DFT results

At the r²SCAN+D3(BJ)-ATM level, GaPd₂Zr (#194) shows a mean density of states in a window of roughly ±0.2 eV centred on E_F of 0.572 states/eV per atom.

At the BEEF-vdW level, CaLaIn4 (Imm2) (-2% uniaxial strain along [100]) shows a mean density of states in a window of roughly ±0.2 eV centred on E_F of 0.574 states/eV per atom, a ΔE vs. the undeformed cell of 2.172 meV per atom and an axial stress under uniaxial loading (tensile positive) of -1.214 GPa.

According to HSE06, InLa2Zn3Al4 (P-4m2) has a mean density of states in a window of roughly ±0.2 eV centred on E_F of 0.234 states/eV per atom, a Voigt–Reuss–Hill shear modulus of 53.84 GPa, an E_Hill of 129.4 GPa, a stiffness matrix element C11 of 134.4 GPa, a stiffness matrix element C12 of 29.19 GPa and a stiffness matrix element C13 of 48.40 GPa.

According to LDA (VWN), AgPtY₂ (#123) has a mean density of states in a window of roughly ±0.2 eV centred on E_F of 0.709 states/eV per atom and a Fermi velocity averaged over the Fermi surface of 5.446 10⁵ m/s.